First-principles data

formula, symmetry, case, theory, remark, result
A-La2O3, -, "oxygen monovacancy, ground-state structure at each charge state q", DD-r2SCAN, not checked against measurements, "relaxation volume ΔV_rel of the +2 charge state, Fermi energy at the valence band edge 3.1 Å3; charge-state +2 relaxation volume, Fermi level pinned to the conduction band edge 4.0 Å3; strain derivative of the defect formation energy, dE_f/dε, for biaxial tension in the (001) plane, q = +2, E_F at the VBM 33 meV/%; linear coefficient of E_f(ε) for uniaxial stress in the [100] direction, ε > 0 in tension, charge state +2, ε_F at the VBM 6 meV/%"
monoclinic Ga2O3, -, "lead incorporated on the gallium sublattice, ground-state structure at each charge state q", r2SCAN, not checked against measurements, "relaxation volume ΔV_rel of the +1 charge state, Fermi energy at the valence band edge 10.8 Å3; charge-state +1 relaxation volume, Fermi level pinned to the conduction band edge 18.1 Å3; strain derivative of the defect formation energy, dE_f/dε, for biaxial tension in the (001) plane, q = +1, E_F at the VBM -178 meV/%; linear coefficient of E_f(ε) for uniaxial stress in the [100] direction, ε > 0 in tension, charge state +1, ε_F at the VBM -27 meV/%"
VSi2, P6222, interstitial N, r2SCAN, -, relaxation volume V_rel calculated with a supercell of 243 lattice sites 10.9 Å3; nearest defect atom–Si distance 1.71 Å; Bader net charge of the nitrogen atom forming the defect -2.18 e
GaN, -, "gallium monovacancy, ground-state structure at each charge state q", HSE06, not checked against measurements, "relaxation volume ΔV_rel of the -1 charge state, Fermi energy at the valence band edge 3.4 Å3; charge-state -1 relaxation volume, Fermi level pinned to the conduction band edge -2.7 Å3; strain derivative of the defect formation energy, dE_f/dε, for biaxial tension in the (001) plane, q = -1, E_F at the VBM -26 meV/%; strain sensitivity of the defect formation energy under [100] uniaxial tensile stress, signed minimum over orientations (q = -1, Fermi level at VBM) -9 meV/%; strain coefficient of the formation energy (tension positive) for uniaxial loading along [100] with free lateral relaxation, most positive over orientations, charge -1, Fermi level at E_V -8 meV/%"
HfO2, Pca21, "N on O's site next to Ti on Hf's site, in its lowest form at each charge", r2SCAN, not checked against measurements, "relaxation volume ΔV_rel of the -1 charge state, Fermi energy at the valence band edge -1.2 Å3; charge-state -1 relaxation volume, Fermi level pinned to the conduction band edge -3.0 Å3; strain derivative of the defect formation energy, dE_f/dε, for biaxial tension in the (001) plane, q = -1, E_F at the VBM 39 meV/%; linear coefficient of E_f(ε) for uniaxial stress in the [100] direction, ε > 0 in tension, charge state -1, ε_F at the VBM 20 meV/%"
W, -, "carbon interstitial defect, in the energetically most favorable arrangement on its migration route", PBEsol, this method missed its lab check, Ω_rel 8.1 Å3
CuAl2, I4/mcm, "hydrogen trapped by the aluminum vacancy, H adjacent to 2 Al", r2SCAN, "rough, from a coarse k-mesh", Ω_rel 0.4 Å3
Al, Fm-3m, "Mg on Al's site next to a vacancy of Al, in the lowest form on its migration path", r2SCAN, a rival form or path lies close; the same calculation in PBEsol missed its lab check, Ω_rel 1.2 Å3